| Formula | Symmetry | Theory | Unit cell dimension a [angstrom] | Length of lattice vector c [angstrom] | ρ [g/cc] | Mean nearest-neighbour (NN) spacing [angstrom] |
|---|---|---|---|---|---|---|
| Cu3SbTe4 | I-42m | DFT (r2SCAN) | 6.078 | 12.08 | 6.122 | 2.596 |